formula & space group & case & method & remark & result \\
\hline
In$_4$Al$_4$As$_3$Sb$_5$ & Cm, no. 8 & - & TASK & - & computed largest eigenvalue gap in the neighborhood of the Fermi level 1.097 eV; computed highest occupied to lowest unoccupied eigenvalue gap 1.097 eV \\
CrPd$_5$Ru$_3$ & Imm2, no. 44 & - & MS-B86bl & - & density of states N(E) averaged over approximately E$_F$ ± 0.4 eV 0.989 states/eV per atom \\
WCoPt2 & I4/mmm & (100) surface, 7.5 Å film & HSE03 & doubtful: it includes the strain energy of another functional's geometry & γ$_{surf}$ 2.24 J/m2 \\
Ru17PbB18 & R3m & - & HSE12+SOC & - & density of states N(E) averaged over approximately E$_F$ ± 0.4 eV 0.209 states/eV per atom \\